Within SevenNet-l3i5 (machine-learned potential), a neutral vacant As site ($\mathrm{Va_{As}}$) (site 1 of 2) in Ga$_5$N$_2$As$_3$ (C2) (30-site supercell, all Δμ = 0 relative to the elemental phases) is found to have a formation energy E$_f$ of 1.5 eV.

A neutral vacant Os site ($\mathrm{Va_{Os}}$) in MgNbOsGa (F-43m) (simulation box of 32 atoms) was studied in WC, where its calculated E$_{gap}$ (HOMO-LUMO) equals 0.000 eV.

Within SCAN+rVV10, the MnFe$_2$Ni$_3$(101) surface (P4/mmm) (thickness t = 7.2 Å) (remark: doubtful) is found to have an E$_{vac}$ − E$_F$ of 4.4 eV.

An Ag-on-Fe substitution ($\mathrm{Ag_{Fe}}$) (13-fold site) in epsilon-Fe$_5$Al$_8$ (1 out of 10) was studied in r²SCAN, where its lattice constant a equals 8.858 Å, its ⟨d⟩ from the doped site to its 13 NNs equals 2.797 Å and its lattice volume change on a per-atom basis equals 3.095 %.

Neutral Ru on the Sc site ($\mathrm{Ru_{Sc}}$) in ScRu$_2$Ge$_2$ (I4/mmm) (25-site supercell, all Δμ = 0 relative to the elemental phases) was studied in HSE06 (remark: doubtful: it includes the strain energy of another functional's geometry), where its formation energy E$_f$ equals 4.4 eV.

NbPt$_3$Al$_2$ (P4/mmm) was studied in SevenNet-l3i5 (machine-learned potential), where its atomic volume equals 15 Å^3/atom.

Within PBEsol, a neutral Cr-on-Ir antisite (site 2 of 2) in TiCrIr6 (P-6m2) (24-atom cell, from the pure elements) is found to have a formation energy E$_f$ of 0.5 eV.

the CoPd$_3$Ni$_4$(100) surface (I4/mmm) (thickness t = 3.7 Å) was studied in r²SCAN, where its E$_{vac}$ − E$_F$ equals 4.8 eV.

Within r²SCAN, the Ru$_3$Pt$_2$Ni(11-20) surface (P3m1) (thickness t = 8.1 Å) is found to have a surface energy of 2.7 J/m².

Within r²SCAN, Si substituting for O in IrO2 (Pa-3) (1 in 32) (remark: doubtful) is found to have a substitution energy E$_{sub}$ of 2.4 eV.

Pd$_4$Cu$_3$In$_2$ (C2/m) was studied in optB88-vdW, where its density of states N(E) averaged over approximately E$_F$ ± 0.2 eV equals 0.348 states/eV per atom.

Within TASK, Mg$_5$STe$_4$ (Imm2) is found to have an effective mass of electrons of 0.43 m₀.

Neutral As on the Ag site ($\mathrm{As_{Ag}}$) in SrCaAg$_2$As$_2$ (P-3m1) (24-site supercell, all Δμ = 0 relative to the elemental phases) was studied in LDA (remark: doubtful: it includes the strain energy of another functional's geometry), where its formation energy E$_f$ equals 0.7 eV.

the H$_2$MnOCl$_2$(100) surface (Pnma) (thickness t = 8.9 Å) was studied in N12, where its conduction band minimum below the vacuum level equals 4.0 eV.

Within HSE06, the chalcopyrite ZnSiSb$_2$(110) surface (thickness t = 6.4 Å) is found to have a calculated bandgap of 0.3 eV.

When Si0.5Ge0.5 (alloy, amorphous) is measured, the optical gap is 1.43 eV (film, hydrogenated a-Si,Ge:H, about 50 at.% Ge, magnetron sputtered, Tauc plot). Within OFR2, an As-on-Ge substitution ($\mathrm{As_{Ge}}$) (next to 3 Ge and 1 Si) in SiGe (Cmc2$_1$) (1 out of 18) is found to have a calculated max. energy gap near E$_F$ of 0.254 eV and a calculated E$_{gap}$ (HOMO-LUMO) of 0.000 eV.

the La$_2$NiCuO$_6$(11-20) surface (R-3) (thickness t = 5.4 Å) was studied in r²SCAN, where its density of states N(E) averaged over approximately E$_F$ ± 0.2 eV equals 0.303 states/eV per atom, its spin polarisation near the Fermi level equals -39.48 % and its largest atomic spin magnetic moment equals 0.885 μB.

The (100) surface of Y2ScIn2 (P4/mbm) (11.7 Å film) was studied in BEEF-vdW, where its density of states N(E) averaged over approximately E$_F$ ± 0.2 eV equals 1.198 states/eV per atom.

CsRb$_3$Br$_4$F$_4$ (Amm2) was studied in PBEsol (remark: doubtful), where its m$_h$* (harmonic average over directions) equals 2.416 m₀.

ZnCdHgO$_3$ (C2/m) was studied in MACE-MPA-0 (machine-learned potential), where its atomic volume equals 14 Å^3/atom.

Within HSEsol, the LaHfSbO$_6$(11-20) surface (P312) (thickness t = 10.8 Å) is found to have a calculated direct band gap of 4.444 eV.

Within HSE06, AgAl$_3$As$_2$Te$_2$ (P-4m2) is found to have a lattice constant a of 4.139 Å, a c of 12.44 Å, a density of 4.626 g cm⁻³, a mean nearest-neighbour (NN) spacing of 2.556 Å and a mean nearest-neighbour (NN) distance of arsenic for a coordination number of 4 of 2.488 Å.

Within HSE06, HfGeO$_4$ (I4$_1$/amd) is found to have a formation enthalpy of -2.7 eV atom⁻¹.

the Ru$_3$PtNi$_2$(100) surface (Pmma) (thickness t = 3.7 Å) was studied in SOGGA (remark: doubtful), where its density of states N(E) averaged over approximately E$_F$ ± 0.2 eV equals 1.616 states/eV per atom.